DFT results

| compound | symmetry | system | method | remark | result |
|---|---|---|---|---|---|
| Sr2SnTe3 | Immm, No. 71 | - | HSE06 | - | calculated E_g (direct) 1.621 eV |
| CaYAuTe3 | Cmcm, No. 63 | - | PBEsol | - | volume per atom 28 Å^3/atom |
| Si2SnGe | Cc, No. 9 | ε_[001] = +2%, uniaxial | GFN1-xTB (tight binding) | without LO-TO splitting | highest phonon wavenumber at q = 0 (without LO–TO splitting) 464 1/cm |
| La2YGa | P4/mmm, No. 123 | in the La2YSn lattice | LDA | doubtful | DOS near E_F (about ±0.2 eV) 1.205 states/eV per atom |
| Zn5S2Se3 | R3m, No. 160 | - | r2SCAN | doubtful | κ_L along the c axis at 300 K 11.06 W/(m K) |
| SnGeO4 | I-4m2, No. 119 | -1% (001) biaxial strain | PET-OMAD-S (machine-learned potential) | - | mean κ_lat (T = 300 K) 11.29 W/(m K); in-plane (⊥ c) lattice thermal conductivity at 300 K 11.73 W/(m K); κ_L along the c axis at 300 K 10.41 W/(m K); isotropic average of the lattice thermal conductivity tensor at 300 K in the absence of isotopic disorder 11.43 W/(m K) |
| YNi2P2 | P-3m1, No. 164 | - | r2SCAN | - | ΔH_f -1.0 eV/atom |
| LaIBr2 | Cmc21, No. 36 | ε_[100] = +2%, uniaxial | CHGNet 0.3.0+D3(BJ) (machine-learned potential) | doubtful: it relaxed to a cell whose proportions differ from the given one's by over 8% | E_strain 0.724 meV/atom; uniaxial stress σ (positive in tension) 0.377 GPa |
| TiRhPtAu | Pmmm, No. 47 | - | HSE06 | - | ΔH_f -0.7 eV/atom |
| Zn2HfO4 | Imma | - | HSE06 | - | ΔH_f -2.3 eV/atom |
| Nb2CSb MAX phase | P63/mmc, No. 194 | - | PBEsol | - | compression modulus 190 GPa |
| Heusler HfAu2In | - | - | HISS | - | calculated bandgap 0.0 eV |
| SnGe4O9 | C2, No. 5 | - | r2SCAN | without LO-TO splitting | highest phonon wavenumber at q = 0 (without LO–TO splitting) 956 1/cm |
| Ba3SrSn2S8 | C2, No. 5 | - | HSE06 | - | calculated E_g (direct) 3.599 eV |
| TaCuGe | P63/mmc, No. 194 | - | r2SCAN | - | bulk resistivity × MFP, c direction 8.691 10⁻¹⁶ Ω m² |
| ScInAlN3 | P3m1 | +2% biaxial strain in the (0001) plane, other dimensions held | QSGW | - | calculated E_g (direct) 3.802 eV |